Stillinger-Weber (force field) gives Hg2SeTe (P3m1) an average volume per atom of 30.8 Å^3/atom.